Computed values

PBEsol+D3(BJ) run on Zn3N2 (P63/mmc) finished: volume = 11.2 A^3/atom
r2SCAN+rVV10 run on CrAsS4 (C2/m) finished: volume = 19.3 A^3/atom